Computed values

Q: What does GGA-PBE give for fcc Cu(111) (22.7 Å film) (remark: doubtful: it includes the strain energy of another functional's geometry)?
A: The surface energy per unit area is 1.29 J/m^2.
In the lab, Cu (Fm-3m) shows a mean surface energy of 1.72 J/m² (polycrystal).